Simulation summary

Formula  Method  Result
cubic BaO(100) grown on cubic CaSe(100)  r²SCAN+rVV10 with HSE06 band edges  valence band offset ΔEv (positive if lower in CaSe) 0.101 eV; conduction band offset ΔEc (positive if lower in CaSe) 0.482 eV
rhombohedral ZnCO₃(101̄4) grown on rhombohedral CaMgC₂O₆(101̄4)  r²SCAN+rVV10 with HSE06 band edges  valence band offset ΔEv (positive if lower in CaMgC₂O₆) 0.723 eV; conduction band offset ΔEc (positive if lower in CaMgC₂O₆) -0.635 eV
orthorhombic PbO(100) grown on trigonal CaMg₂Sb₂(0001), fit 2  r²SCAN+rVV10 with HSE06 band edges  valence band offset ΔEv (positive if lower in CaMg₂Sb₂) -1.89 eV; conduction band offset ΔEc (positive if lower in CaMg₂Sb₂) -0.161 eV
tetragonal Ag₂BaGeS₄(110) grown on tetragonal CuGaS₂(110)  r²SCAN+rVV10 with HSE06 band edges  valence band offset ΔEv (positive if lower in CuGaS₂) 0.438 eV; conduction band offset ΔEc (positive if lower in CuGaS₂) -0.120 eV
tetragonal AgAlSe₂(101) grown on triclinic Nb₂Se₉(001)  r²SCAN+rVV10 with HSE06 band edges  valence band offset ΔEv (positive if lower in Nb₂Se₉) -0.263 eV; conduction band offset ΔEc (positive if lower in Nb₂Se₉) 0.561 eV
P-31m CdAs2O6(10-11) on F-43m GaAs(110)  r²SCAN+rVV10 with HSE06 band edges  valence band offset ΔEv (positive if lower in GaAs) -2.73 eV; conduction band offset ΔEc (positive if lower in GaAs) 0.184 eV
cubic BaZrO₃(100) grown on orthorhombic PbZrO₃(001)  r²SCAN+rVV10 with HSE06 band edges  valence band offset ΔEv (positive if lower in PbZrO₃) -0.600 eV; conduction band offset ΔEc (positive if lower in PbZrO₃) 0.545 eV
hexagonal WS₂(0001) grown on cubic ZnSe(110)  r²SCAN+rVV10 with HSE06 band edges  valence band offset ΔEv (positive if lower in ZnSe) 0.616 eV; conduction band offset ΔEc (positive if lower in ZnSe) -0.221 eV
hexagonal InN(0001)A grown on hexagonal MoTe₂(0001)  r²SCAN+rVV10 with HSE06 band edges  valence band offset ΔEv (positive if lower in MoTe₂) -0.975 eV; conduction band offset ΔEc (positive if lower in MoTe₂) -1.50 eV
rhombohedral Bi₂GeTe₄(0001) grown on orthorhombic Al₂TiO₅(011)  r²SCAN+rVV10 with HSE06 band edges  valence band offset ΔEv (positive if lower in Al₂TiO₅) 2.41 eV; conduction band offset ΔEc (positive if lower in Al₂TiO₅) -1.97 eV
R-3m RbLuS2(10-14) on Pm-3m KZnF3(110)  r²SCAN+rVV10 with HSE06 band edges  valence band offset ΔEv (positive if lower in KZnF₃) 4.15 eV; conduction band offset ΔEc (positive if lower in KZnF₃) 1.00 eV
cubic TiPtGe(100) grown on cubic InP(100), fit 2  r²SCAN+rVV10 with HSE06 band edges  valence band offset ΔEv (positive if lower in InP) -0.0202 eV; conduction band offset ΔEc (positive if lower in InP) 0.102 eV
Pnma Ca2SiO4(010) on Pnnm CaCl2(110), fit 2  r²SCAN+rVV10 with HSE06 band edges  valence band offset ΔEv (positive if lower in CaCl₂) 1.23 eV; conduction band offset ΔEc (positive if lower in CaCl₂) 0.119 eV
rock-salt LiI(100) grown on zinc-blende ZnTe(100)  r²SCAN+rVV10 with HSE06 band edges  valence band offset ΔEv (positive if lower in ZnTe) -1.67 eV; conduction band offset ΔEc (positive if lower in ZnTe) 1.26 eV
cubic ZnSe(100) grown on tetragonal Pb₂ZrTiO₆(110) [perovskite (100)]  r²SCAN+rVV10 with HSE06 band edges  valence band offset ΔEv (positive if lower in Pb₂ZrTiO₆) 0.676 eV
orthorhombic CuSbS₂(001) grown on tetragonal CdZnTe₂(001) [zincblende (100)]  r²SCAN+rVV10 with HSE06 band edges  valence band offset ΔEv (positive if lower in CdZnTe₂) -0.530 eV; conduction band offset ΔEc (positive if lower in CdZnTe₂) -0.420 eV